{"compound": "amorphous InGaZnO4 of low density (5.24 g/cm³)", "system": "O atom (bonded to 2 In and 1 Zn at 1.97 to 2.16 Å), defect-free, quenched sample 2", "method": "r2SCAN with semicore states", "remark": "such values missed their lab check; a learned potential made the glass", "¹⁷O C_Q [MHz]": -5.95}